Computed values

Within r2SCAN, an O atom (bonded to 2 In, 1 Ga and 1 Zn; 2.61 Å from the defect) at interstitial H (charge -1; as H on metal; nearest metals Zn at 1.6 Å, Ga at 1.7 Å, Zn at 3.0 Å, Zn at 3.2 Å and Ga at 3.3 Å) in amorphous InGaZnO4 (remark: such values missed their lab check; a learned potential made the glass; usually not the lowest form at this charge) is found to have a ¹⁷O QCC (C_Q) of 1.95 MHz and a η (EFG) of 0.03.